Nb6RuAu (space group Pm-3, no. 200), Co_Ru defect, 1 of 4 replaced | HISS | near-Fermi-level density of states (DOS, window half-width ≈ 0.4 eV) 0.638 states/eV per atom
CuF3 (space group R-3c) | LDA+U (remark: doubtful: it relaxed to a cell whose proportions differ from the given one's by over 8%) | calculated HOMO-LUMO gap 0.000 eV
Ca4Sn2N (space group I4_1/amd, no. 141), (0 0 1) face, 14.3 Å thick layer | HSEsol | calculated E_g 0.00 eV
Zr6FeSi2 (space group P31m, no. 157), neutral V_Si defect, periodic cell with 27 atoms | HSE06 hybrid DFT | near-Fermi-level density of states (DOS, window half-width ≈ 0.4 eV) 0.828 states/eV per atom
La3Bi2S (space group P-3m1, no. 164) | HISS | near-Fermi-level density of states (DOS, window half-width ≈ 0.2 eV) 0.303 states/eV per atom
Ti2Co3Si (space group P6_3/mmc, no. 194), (10-10) face, 8.3 Å thick layer | SOGGA | near-Fermi-level density of states (DOS, window half-width ≈ 0.2 eV) 1.169 states/eV per atom
TiGaF5 (space group C2/c, no. 15), neutral V_F defect (site 3 of 3), periodic cell with 28 atoms | MS-PBEl | total spin magnetic moment of the cell 1 Bohr magnetons | maximum local spin moment 0.378 Bohr magnetons
RbNaCuAs (space group P21/m) | DFT (PBEsol) | average volume per atom 26.5 A^3/atom